First-principles data

* ZrTiNbN3 in C2/c: r²SCAN a 5.396 Å, b-axis lattice constant 9.422 Å, lattice constant c 5.395 Å, calculated density 7.029 g/cm³, avg. NN distance r_NN 2.170 Å, conventional unit cell angle β 109.3 degrees
* PtTeSeS3 in P1: HSEsol (remark: doubtful) theoretical energy gap 0.35 eV
* NaCeSe2 in R-3m, neutral Na vacancy, 28-atom cell: PBEsol net spin magnetisation per cell 6 μ_B, maximum local spin moment 0.863 μ_B
* Sc2IrAg in P4/mmm, Ru substituting for Ir, 1 in 8: SevenNet-l3i5 (machine-learned potential) energy of substitution 0.74 eV